Cs2Li2TiO4 (space group P-1)
functional: r2SCAN meta-GGA
net magnetization: 0.00 μB/atom

HfPbS₃ (space group Pnma)
functional: r2SCAN meta-GGA
net magnetization: 0.00 μB/atom